Computed values

Crystal & System & Theory & Remark & Result \\
\hline
In-Zn-O in the amorphous phase (In:Zn at. ratio 2:1) & O atom (bonded to 1 In and 3 Zn at 1.94 to 2.30 Å), defect-free, melt-quenched sample 6 & DFT-r2SCAN & such values missed their lab check; a learned potential made the glass & ¹⁷O quadrupolar coupling constant C_Q -2.80 MHz; asymmetry parameter of the nuclear quadrupole interaction 0.47 \\
In-Zn-O in the amorphous phase (In:Zn at. ratio 1:5) & O atom (bonded to 1 In and 3 Zn; 3.98 Å from the defect) at interstitial H (charge -1; as H on metal; nearest metals In at 1.8 Å, Zn at 1.8 Å, Zn at 2.8 Å, Zn at 2.9 Å and Zn at 3.0 Å) & HSE06 on r2SCAN geometries & such values missed their lab check; a learned potential made the glass; usually not the lowest form at this charge & ¹⁷O quadrupolar coupling constant C_Q -2.50 MHz \\
In-Ga-O in the amorphous phase (In:Ga at. ratio 1:5) & O atom (neighbours Ga at 1.84 Å (which has 4 O), In at 2.13 Å (5 O), In at 2.18 Å (6 O); 2.51 Å from the defect) at an O vacancy (charge 0; the missing O was bonded to 1 In and 2 Ga; nearest metals Ga at 1.5 Å, Ga at 1.7 Å, In at 2.2 Å, Ga at 3.5 Å and Ga at 3.6 Å) & HSE06 on r2SCAN geometries & such values missed their lab check; a learned potential made the glass; the sign means little, as η is near 1 & ¹⁷O quadrupolar coupling constant C_Q 3.87 MHz; asymmetry parameter of the nuclear quadrupole interaction 0.85 \\
In-Zn-O in the amorphous phase (In:Zn at. ratio 5:1) & O atom (bonded to 2 In and 2 Zn; 2.71 Å from the defect) at interstitial H (charge +1; as a hydroxyl; nearest metals In at 2.4 Å, In at 2.6 Å, Zn at 2.8 Å, In at 2.8 Å and In at 2.8 Å) & LAK on r2SCAN geometries & such values missed their lab check; a learned potential made the glass; the sign means little, as η is near 1 & ¹⁷O quadrupolar coupling constant C_Q 3.33 MHz \\
In-Zn-O in the amorphous phase (In:Zn at. ratio 1:2) & O atom (bonded to 2 In and 2 Zn at 1.97 to 2.19 Å), defect-free, melt-quenched sample 3 & HSE06 on r2SCAN geometries & such values missed their lab check; a learned potential made the glass & ¹⁷O quadrupolar coupling constant C_Q 3.46 MHz \\
amorphous InGaZnO$_4$ quenched at 270 K/ps & O atom (bonded to 1 In, 1 Ga and 1 Zn; 2.79 Å from the defect) at an O vacancy with one H 3.6 Å away (charge -1; as H on metal; the missing O was bonded to 2 In and 1 Ga; the metals nearest to the vacant site are Zn at 1.5 Å, In at 1.9 Å, Zn at 2.1 Å, Zn at 2.6 Å and Ga at 3.0 Å) & HSE06 on r2SCAN geometries & such values missed their lab check; a learned potential made the glass; metals trap two of the electrons, and in HSE06 such forms are almost never as stable as charge +1; includes a lasting rearrangement of the glass & ¹⁷O quadrupolar coupling constant C_Q 6.37 MHz \\
amorphous Ga2O3 & O atom (bonded to 3 Ga; 3.62 Å from the defect) at an O vacancy holding one H (charge +1; as H on metal; the missing O was bonded to 3 Ga; nearest metals Ga at 1.9 Å, Ga at 2.1 Å, Ga at 2.1 Å, Ga at 3.0 Å and Ga at 3.2 Å) & LAK on r2SCAN geometries & such values missed their lab check; a learned potential made the glass & ¹⁷O quadrupolar coupling constant C_Q 4.64 MHz \\
Ga-Zn-O in the amorphous phase (Ga:Zn at. ratio 1:5) & O atom (bonded to 4 Zn; 3.44 Å from the defect) at interstitial H (charge -1; as H on metal; nearest metals Zn at 1.6 Å, Zn at 1.7 Å, Ga at 3.3 Å, Zn at 3.4 Å and Zn at 3.5 Å) & HSE06 on r2SCAN geometries & such values missed their lab check; a learned potential made the glass; usually not the lowest form at this charge; includes a lasting rearrangement of the glass & ¹⁷O quadrupolar coupling constant C_Q 1.42 MHz \\